Simulation summary

At the r2SCAN level, inverse Heusler Fe2CoGe (+2% uniaxial strain along [001]) (remark: doubtful: the reference from which the result counts may be unsound) shows a total energy per atom referenced to zero strain of 0.350 meV per atom.
According to vdW-DF2, BiBr3 (space group P21/c) (+0.5% uniaxial strain along [010]) has a total energy per atom referenced to zero strain of 0.058 meV per atom and a σ_uniaxial (tensile > 0) of 0.095 GPa.
At the PET-OMAD-S (machine-learned potential) level, CsH (space group Pm-3m) (+1% biaxial strain in the (111) plane) shows a total energy per atom referenced to zero strain of 0.367 meV per atom and a mean in-plane normal stress in the tension-positive convention of 0.224 GPa.
At the LDA level, KNbO3 (space group P4mm) (+3.6% shear strain between [110] and [001]) shows a total energy per atom referenced to zero strain of 4.462 meV per atom and a shear component of the stress tensor of 3.316 GPa.
According to MACE-MPA-0 (machine-learned potential), Cu3Ge (space group Pm-3m) (+0.75% shear strain between [001] and [110]) has a total energy per atom referenced to zero strain of 0.082 meV per atom and a shear component of the stress tensor of 0.271 GPa.
According to PBEsol, Al2B4As3PSb2 (space group Cm) (+3% uniaxial strain along [010]) has a total energy per atom referenced to zero strain of 8.137 meV per atom and a σ_uniaxial (tensile > 0) of 4.793 GPa.
According to MS1, BiSbO2Se (space group Cmmm) (-1.5% biaxial strain in the (001) plane) has a total energy per atom referenced to zero strain of 5.110 meV per atom and a mean in-plane normal stress in the tension-positive convention of -2.747 GPa.
According to r2SCAN, MgHg3S4 (space group R3m) (+2.4% biaxial strain in the (0001) plane, other dimensions held) has a total energy per atom referenced to zero strain of 11.38 meV per atom and a mean in-plane normal stress in the tension-positive convention of 2.931 GPa.
At the r2SCAN level, alpha-cristobalite SiO2 (+4.5% shear strain between [001] and [100]) shows a total energy per atom referenced to zero strain of 6.844 meV per atom and a shear component of the stress tensor of 3.348 GPa.
According to GFN1-xTB (tight binding), In2Al2NAs3 (space group Pmm2) (+1% uniaxial strain along [001]) (remark: doubtful: it relaxed to a cell whose proportions differ from the given one's by over 8%) has a total energy per atom referenced to zero strain of 0.094 meV per atom and a σ_uniaxial (tensile > 0) of 0.154 GPa.
According to EAM (force field), CoPt2Cu3 (space group Pmmm) (+1% biaxial strain in the (001) plane) has a total energy per atom referenced to zero strain of 1.833 meV per atom and a mean in-plane normal stress in the tension-positive convention of 2.388 GPa.
According to PET-OMat-S+D3(BJ) (machine-learned potential), C6H3Cl3 (space group C2/c) (-2.4% biaxial strain in the (001) plane) has a total energy per atom referenced to zero strain of 0.950 meV per atom and a mean in-plane normal stress in the tension-positive convention of -0.397 GPa.
According to MACE-MPA-0 (machine-learned potential), ScAl3N4 (space group R3m) (-1.5% biaxial strain in the (11-20) plane) has a total energy per atom referenced to zero strain of 5.428 meV per atom and a mean in-plane normal stress in the tension-positive convention of -4.968 GPa.
According to PBEsol, PbGe4O9 (space group C2) (+2.4% uniaxial strain along [100]) has a total energy per atom referenced to zero strain of 2.693 meV per atom and a σ_uniaxial (tensile > 0) of 2.866 GPa.
At the r2SCAN-L level, MoPt3Cu2 (space group P4/mmm) (-1% biaxial strain in the (001) plane) shows a total energy per atom referenced to zero strain of 2.504 meV per atom and a mean in-plane normal stress in the tension-positive convention of -2.706 GPa.
According to MACE-MPA-0 (machine-learned potential), Co2PtNi3 (space group P3m1) (-3.6% biaxial strain in the (0001) plane) has a total energy per atom referenced to zero strain of 50.07 meV per atom and a mean in-plane normal stress in the tension-positive convention of -20.20 GPa.